First-principles data

Formula; Space group; System; Functional; Remark; Result; observed
trigonal GaSSeTl; P3m1, no. 156; two-dimensional (2D) nanosheet, 3L; PBEsol+D3; doubtful; work function Φ 4.66 eV; -
Ta3Nb3As2P4; Cm; -; PBEsol; -; "ρ 9.457 g/cm3; average nearest-neighbor distance 2.524 Å; unit cell dimension a 11.86 Å; cell parameter along the b axis 3.350 Å; cell parameter along the c axis 10.09 Å; interaxial angle β in the conventional cell 106.4 deg"; -
zinc-blende CHf; -; -; LDA; -; volume per atom 15.3 Å³ per atom; -
YGaN2; P-4m2; Pb substituting for Y, 1 in 8; PBEsol; -; substitution energy 4.48 eV; -
trigonal Ge2Si3Sn (11-20); P3m1, no. 156; film thickness: 8.0 Å, termination: H; PBEsol; -; E_vac − E_CBM 3.51 eV; -
monoclinic AlBP2 (010); Cm, no. 8; slab thickness = 6.6 Å; r2SCAN; -; E_vac − E_VBM 5.40 eV; -
BP; -; (110)-oriented film, roughly 11 angstroms thick; PBE; -; E_vac − E_VBM 5.56 eV; -
GaAl4As5; Imm2; (100) surface, 8.0 Å film; rSCAN; -; E_vac − E_CBM 4.19 eV; -
HfTa3C4; Pm-3m; neutral Ta-on-Hf antisite, 32-atom cell; PBE; doubtful; N(E) within ~0.4 eV of EF 0.329 states/eV per atom; -
ZrP2; Pnma; Nb substituting for Zr, 1 in 8; PBE; -; "unit cell dimension a 6.481 Å; cell parameter along the b axis 3.507 Å; cell parameter along the c axis 8.743 Å; average of the 9 shortest interatomic distances from the doping site 2.677 Å; relative variation of the volume per atom -1.418 %"; -
trigonal AlGaP2 (11-20); P3m1, no. 156; slab thickness = 5.8 Å; PBE; -; surface energy 0.78 J/m^2; -
Sc2TaNbO8; Immm; (001) surface, 10.3 Å film; PBEsol; -; E_vac − E_CBM 5.01 eV; -
orthorhombic Al2AsGa2P3; Amm2, no. 38; -; PBEsol; -; volume per atom 20.9 Å³ per atom; -
rhombohedral In2LaO6Sc; R3, no. 146; -; SevenNet-0 (machine-learned potential); -; "elastic stiffness constant C44 48.54 GPa; highest Gamma-point phonon wavenumber of the calculated cell 581.2 cm^-1; alloy formation enthalpy from the R3 parent compounds In3ScO6 and La3ScO6 -1.192 meV per atom"; -
cubic Al4MgO8Zn; F-43m, no. 216; -; r2SCAN; doubtful: it includes the strain energy of another functional's geometry; alloy formation enthalpy from the Fd-3m parent compounds ZnAl2O4 and MgAl2O4 -1.500 meV per atom; -
rhombohedral AlAs2In; R3m, no. 160; Zn_In defect, -1.2% (0001) biaxial strain ({111} of the parent cubic lattice), 1 out of 7 replaced; PBE; -; "unit cell dimension a 4.156 Å; cell parameter along the c axis 20.68 Å; average of the 4 shortest interatomic distances from the doping site 2.469 Å; relative variation of the volume per atom -0.407 %"; -
rhombohedral CrCuSe2 (11-20); R3m, no. 160; slab thickness = 3.7 Å; r2SCAN; -; "N(E) within ~0.2 eV of EF 0.417 states/eV per atom; near-EF spin polarization 100 %; largest local magnetic moment (spin contribution) 3.295 μB"; -
α-cristobalite O2Si (001); -; slab thickness = 8.8 Å; r2SCAN; doubtful: it includes the strain energy of another functional's geometry; surface energy 2.18 J/m^2; O2Si (phase not stated): mean surface energy = 0.307 J/m² (silica)
orthorhombic MoS4Zr; Pmma, no. 51; two-dimensional (2D) nanosheet, 2L; PBE+D3(BJ); -; energy of cleavage 0.52 J/m^2; -
monoclinic HfS2Se2Sn; Cm, no. 8; two-dimensional (2D) nanosheet, 2L; PBEsol; doubtful; work function Φ 6.06 eV; -
W3Re; Pm-3n; -; PBEsol; doubtful; N(E) within ~0.4 eV of EF 0.701 states/eV per atom; -
rhombohedral Bi2SeTe2; R-3m, no. 166; two-dimensional (2D) nanosheet, 1L nanosheet; LDA; -; energy of cleavage 0.27 J/m^2; -
Bi2Sb2S3Te3; Cm; -; PBEsol; -; "unit cell dimension a 19.90 Å; cell parameter along the b axis 4.127 Å; cell parameter along the c axis 7.095 Å; ρ 6.588 g/cm3; average nearest-neighbor distance 2.798 Å; interaxial angle β in the conventional cell 99.30 deg"; -
orthorhombic BIn2; Pnnm, no. 58; -; PBE; -; formation enthalpy 0.61 eV atom⁻¹; -